DFT results

We ran DFT-HSE06 on triclinic Sr₃HgHf₂Zr₂O₁₂ (P1, No. 1) (temperature: 300) and found that its largest principal value of the lattice thermal conductivity tensor at 300 K (HSE06) is 2.11 W m-1 K-1, its mean lattice contribution to the thermal conductivity at 300 K with all elements monoisotopic (Boltzmann equation, HSE06) is 2.03 W m-1 K-1, its relative contribution of four-phonon processes to the scattering of heat-carrying modes at 300 K, from the Boltzmann transport equation with HSE06 is 11.6 %, its thermal-conductivity-weighted median phonon mean free path at 300 K from HSE06 BTE calculations is 9.3 nm, its κL along a at 300 K (HSE06, BTE) is 1.95 W m-1 K-1 and its lattice thermal conductivity along the b axis at 300 K from the Boltzmann transport equation with HSE06 is 2.01 W m-1 K-1. We ran DFT-r2SCAN on cubic Ag₃Sn₂Si₃P₆(110) surface (I4̄3m, No. 217) and found that its VBM depth below vacuum is 5.18 eV. We ran DFT-r2SCAN on cubic Zr₄Pd₂N(111) surface (Fd3̄m, No. 227) and found that its surface formation energy is 2.00 J/m^2. When orthorhombic Y₂SiO₅ (Pnma, No. 62) is calculated with DFT-r2SCAN, the volumetric mass density is 4.80 g/cc and the E_coh per atom is 6.96 eV/atom. Experimentally, Y2SiO5 (C2/c) has a density of 4.54 g/cm³. When Rb2Pd (Fm-3m) is calculated with G0W0@r2SCAN (with r2SCAN's spin-orbit coupling added), the theoretical minimum direct band gap (G0W0+SOC) is 1.86 eV and the theoretical difference between the direct and fundamental band gaps (G0W0+SOC) is 0.16 eV. We ran r2SCAN+rVV10 on orthorhombic Ba₂CeThAs₄ (Imma, No. 74) and found that its bulk modulus B is 61 GPa. When orthorhombic GaGe₂Si₄As (Pmm2, No. 25) (temperature: 300) is calculated with Boltzmann equation in PET-MAD, on a structure that the potential relaxed and DFT didn't, the fractional contribution of the wave-like channel to κph at T = 300 K from the BTE using a machine-learning potential (MLP) is 0.13 %, the fractional four-phonon scattering rate Γ4/Γ_tot of heat-carrying phonons at 300 K from the Boltzmann transport equation (BTE) using an ML interatomic potential is 8.3 %, the phonon MFP at 50% of cumulative κL at 300 K from the Boltzmann transport equation with an MLIP is 390.3 nm, the lattice contribution to the a-axis thermal conductivity at 300 K (MLFF + BTE) is 57.14 W m-1 K-1, the κL along b at 300 K (BTE, MLIP) is 55.39 W m-1 K-1 and the κph ∥ c (300 K, BTE, ML potential) is 37.17 W m-1 K-1. We ran DFT-r2SCAN on rhombohedral Ba₄Au₃Sn₂₀ (R3m, No. 160) and found that its bulk modulus B is 46 GPa.